Task: estimate the DFT-r2SCAN result for Ir3 Mg4 Pd3 Ta2 (P4/mmm, no. 123).
Answer: incompressibility 140 GPa